Computed values

- ScAuO3 [Cmmm], neutral Li interstitial, 30-atom cell: BEEF-vdW calculated HOMO-LUMO gap 0.423 eV
- platinum disulfide, neutral S vacancy in a sheet, 36-atom cell: mBEEF (remark: doubtful) VBM depth below vacuum 6.25 eV
- TaRhCoZn [F-43m], (110) surface, 6.4 Å film: DFT-r2SCAN (remark: doubtful) work function 4.63 eV
- HfZr2C3, (10-10) film, about 11 Å thick ({211} on the underlying cubic axes), with Si for the outermost C: DFT-r2SCAN mean density of states in a window of roughly ±0.2 eV centred on EF 0.351 states/eV per atom
- PtAu [Cmmm], (100) surface, 5.6 Å film: DFT-r2SCAN specific surface energy 1.88 J/m2
- Y2FeC2 [C2/m, no. 12], neutral Y vacancy (5-fold site), 30-atom cell, from the pure elements: DFT-PBEsol formation enthalpy 4.49 eV
- MgCd2ZnO4 [C2/m, no. 12]: DFT-PBEsol effective mass of electrons 0.17 m_e
- Nb4AsP3 [Pc, no. 7]: DFT-r2SCAN cell length a 9.183 Å, unit cell dimension b 4.766 Å, lattice parameter c 6.239 Å
- ScInTe3 [Cmc21], sheet, 1 layer: DFT-HSE06 (remark: doubtful: it includes the strain energy of another functional's geometry) formation energy per atom -0.94 eV per atom
- Sr2AuN [R-3m, no. 166]: DFT-PBEsol elastic stiffness constant C33 90.17 GPa, elastic stiffness constant C44 29.05 GPa, Poisson's ratio (Voigt–Reuss–Hill average) 0.279, polycrystalline longitudinal elastic wave velocity vl 3.458 km/s, isotropic aggregate VS 1.915 km/s, θD from elastic constants 222.3 K
- Pd3AsSe [C2/m], (100) surface, 15.3 Å film: HSEsol mean density of states in a window of roughly ±0.2 eV centred on EF 0.371 states/eV per atom
- Ru2NiCu5(11-20) slab [P3m1, no. 156], 5.1 Å film: HISS work function 4.22 eV